Calculated properties

According to PET-OMat-S (machine-learned potential), Ti-site Ag in Ti2Mo3Si3 [C2/c] (1-in-8 replacement) has a substitution energy of 2.50 eV. At the SevenNet-0 (machine-learned potential) level, Ge-site Si (next to 5 Ge, 2 Mo and 3 Ti) in TiMo2Ge6 [C222] (1-in-24 replacement) shows a substitution energy of -0.39 eV. At the TASK level, the (11-20) facet of Li2Ba2SbBi [P-6m2] (slab thickness = 4.9 Å) shows an electron affinity of 0.59 eV. At the r²SCAN+D3(BJ)-ATM+SOC level, Mg2Y [I41/amd] shows a density of states within about 0.4 eV of the Fermi level of 0.866 states/eV per atom.